{"compound": "gaseous Cu(NMe2)2", "system": "name: bis(dimethylamido)copper", "method": "G0W0@ωB97X-D3(BJ)//ωB97X-D3(BJ)", "remark": "not checked against measurements", "BE of occupied level 25 (levels counted from the highest, degeneracies grouped) [eV]": 27.0}
{"compound": "gaseous Ru(acac)2(CO)2", "system": "name: bis(acetylacetonato)dicarbonylruthenium", "method": "G0W0@ωB97X-D3(BJ)//ωB97X-D3(BJ)", "remark": "not checked against measurements", "BE of occupied level 25 (levels counted from the highest, degeneracies grouped) [eV]": 16.0, "BE of occupied level 26 (levels counted from the highest, degeneracies grouped) [eV]": 16.5, "BE of occupied level 27 (levels counted from the highest, degeneracies grouped) [eV]": 17.3, "BE of occupied level 28 (levels counted from the highest, degeneracies grouped) [eV]": 17.7, "BE of occupied level 29 (levels counted from the highest, degeneracies grouped) [eV]": 18.8, "BE of occupied level 30 (levels counted from the highest, degeneracies grouped) [eV]": 19.2}
{"compound": "gaseous Zr(MeCp)Me(OMe)", "system": "name: methoxo(methyl)(methylcyclopentadienyl)zirconium", "method": "G0W0@ωB97X-D3(BJ)//ωB97X-D3(BJ)", "remark": "not checked against measurements", "BE of occupied level 25 (levels counted from the highest, degeneracies grouped) [eV]": 35.3, "BE of occupied level 26 (levels counted from the highest, degeneracies grouped) [eV]": 36.1}
{"compound": "gaseous MoCl4(thf)2", "system": "name: tetrachlorobis(tetrahydrofuran)molybdenum", "method": "G0W0@ωB97X-D3(BJ)//ωB97X-D3(BJ)", "remark": "not checked against measurements", "BE of occupied level 25 (levels counted from the highest, degeneracies grouped) [eV]": 15.2, "BE of occupied level 26 (levels counted from the highest, degeneracies grouped) [eV]": 15.8, "BE of occupied level 27 (levels counted from the highest, degeneracies grouped) [eV]": 15.9, "BE of occupied level 28 (levels counted from the highest, degeneracies grouped) [eV]": 17.9, "BE of occupied level 29 (levels counted from the highest, degeneracies grouped) [eV]": 17.9, "BE of occupied level 30 (levels counted from the highest, degeneracies grouped) [eV]": 18.3}
{"compound": "gaseous CrOCl4", "system": "name: tetrachlorooxochromium", "method": "G0W0@ωB97X-D3(BJ)//ωB97X-D3(BJ)", "remark": "not checked against measurements; spin-contaminated", "BE of occupied level 25 (levels counted from the highest, degeneracies grouped) [eV]": 25.6, "BE of occupied level 26 (levels counted from the highest, degeneracies grouped) [eV]": 26.5, "BE of occupied level 27 (levels counted from the highest, degeneracies grouped) [eV]": 27.2, "BE of occupied level 28 (levels counted from the highest, degeneracies grouped) [eV]": 30.5}
{"compound": "gaseous Fe(acac)3", "system": "name: tris(acetylacetonato)iron", "method": "G0W0@ωB97X-D3(BJ)//ωB97X-D3(BJ)", "remark": "not checked against measurements", "BE of occupied level 25 (levels counted from the highest, degeneracies grouped) [eV]": 14.7, "BE of occupied level 26 (levels counted from the highest, degeneracies grouped) [eV]": 14.8, "BE of occupied level 27 (levels counted from the highest, degeneracies grouped) [eV]": 14.8, "BE of occupied level 28 (levels counted from the highest, degeneracies grouped) [eV]": 15.0, "BE of occupied level 29 (levels counted from the highest, degeneracies grouped) [eV]": 15.1, "BE of occupied level 30 (levels counted from the highest, degeneracies grouped) [eV]": 15.2}
{"compound": "gaseous Co(CO)2(NO)(thf)", "system": "name: dicarbonyl(nitrosyl)(tetrahydrofuran)cobalt", "method": "G0W0@ωB97X-D3(BJ)//ωB97X-D3(BJ)", "remark": "not checked against measurements; spin-contaminated", "BE of occupied level 25 (levels counted from the highest, degeneracies grouped) [eV]": 16.4, "BE of occupied level 26 (levels counted from the highest, degeneracies grouped) [eV]": 17.7, "BE of occupied level 27 (levels counted from the highest, degeneracies grouped) [eV]": 17.8, "BE of occupied level 28 (levels counted from the highest, degeneracies grouped) [eV]": 18.8, "BE of occupied level 29 (levels counted from the highest, degeneracies grouped) [eV]": 19.0, "BE of occupied level 30 (levels counted from the highest, degeneracies grouped) [eV]": 19.9}